1. MoNiSi2 [P4/nmm, no. 129]: r²SCAN average volume per atom 13 Å³ per atom
2. KO8 [F222]: PBEsol theoretical density 2.025 g/cm3, average nearest-neighbor distance 1.396 Å, lattice parameter b 7.189 Å, lattice parameter c 10.68 Å, average of the 8 shortest interatomic distances from the K site 2.754 Å
3. Nb3Se2Te4 [P3m1, no. 156], at 2 GPa: rev-vdW-DF2 average volume per atom 25 Å³ per atom
4. SrCaMg4Zn2Sn2 [Amm2, no. 38]: BEEF-vdW average volume per atom 26 Å³ per atom